| crystal | system | functional | remark | result |
|---|---|---|---|---|
| B4 ZnO | Cu substitutional on Zn next to a S substitutional on O (Cu$_{Zn}$–S$_{O}$), charge +1, spin 1, about Cs symmetry | PBEsol on HSE06 geometries | another electronic state than HSE06's | total spin population on the Cu atoms 0.70 electrons; total spin population on the O atoms 0.83 electrons; total spin population on the S atoms 0.31 electrons; total spin population on the Zn atoms 0.17 electrons |
| alpha-quartz SiO$_{2}$ | Ga substitutional on Si next to Cu in an interstitial position (Ga$_{Si}$–Cu$_{i}$), charge -1, spin 1/2, about C1 symmetry | DD-PBE0 on HSE06 geometries | this charge is never the stable one | total spin population on the Cu atoms 0.35 electrons; total spin population on the Ga atoms 0.00 electrons; total spin population on the O atoms 0.41 electrons; total spin population on the Si atoms 0.24 electrons |